[r²SCAN] Pt6InAs (space group P4/mmm): L* value = 81, a* = 1, b* (CIELAB color) = -2, CIELAB chroma = 2
[r²SCAN] La2NiPd3Ga4 (space group P-4m2): L* value = 80, a* = 2, b* (CIELAB color) = 8, CIELAB chroma = 8
[r²SCAN] Ta5VMo6 (space group Immm): L* value = 78, a* = 1, b* (CIELAB color) = 0.00, CIELAB chroma = 1
[r²SCAN] Ca2AgZn (space group P21/m): L* value = 88, a* = -2, b* (CIELAB color) = 5, CIELAB chroma = 5
[r²SCAN] Co2MoSi (space group P4/mmm): L* value = 80, a* = -3, b* (CIELAB color) = -3, CIELAB chroma = 4
[r²SCAN] Au2MnAl (space group P4/mmm): L* value = 83, a* = 1, b* (CIELAB color) = -1, CIELAB chroma = 1
[r²SCAN] ScGa (space group Pm-3m): L* value = 81, a* = 1, b* (CIELAB color) = 1, CIELAB chroma = 1
[r²SCAN] Au4In2SnBi (space group Fmmm): L* value = 92, a* = -2, b* (CIELAB color) = -1, CIELAB chroma = 3
[r²SCAN] PaVCo2H6 (space group R-3m): L* value = 73, a* = -1, b* (CIELAB color) = 1, CIELAB chroma = 2
[r2SCAN+rVV10] MnCrS4 (space group C2/m): L* value = 65, a* = 2, b* (CIELAB color) = -4, CIELAB chroma = 4
[r²SCAN] Y3Au4Ge2Si2 (space group Immm): L* value = 76, a* = 0.00, b* (CIELAB color) = 1, CIELAB chroma = 1
[r²SCAN] VMoCr2 (space group P4/mmm): L* value = 82, a* = -2, b* (CIELAB color) = 0.00, CIELAB chroma = 2
[r²SCAN] Ca5Ga2Ge5 (space group C2/m): L* value = 77, a* = 0.00, b* (CIELAB color) = 2, CIELAB chroma = 2
[r²SCAN] Sc4CuGaAl2 (space group R-3m): L* value = 78, a* = 1, b* (CIELAB color) = 5, CIELAB chroma = 5
[r²SCAN] NbNi15Si4 (space group P4/mmm): L* value = 84, a* = 0.00, b* (CIELAB color) = 6, CIELAB chroma = 6
[r²SCAN] LaPt2CuGa2 (space group Cmmm): L* value = 78, a* = 0.00, b* (CIELAB color) = 9, CIELAB chroma = 9